DFT results

Formula  Symmetry  Method  HSE06 refractive index  Optical birefringence from the HSE06 hybrid functional  lab value
Ga2ZnO4 spinel  -  HSE06, on the structure from r2SCAN0, of the electrons alone, at long wavelengths  1.901  0.000  refractive index = 1.948 (spinel, single crystal, at 600 nm, ellipsometry)
Sn2Ca3O7  Cmc2_1  HSE06, on the structure from r2SCANh, of the electrons alone, at long wavelengths  1.884  0.014  -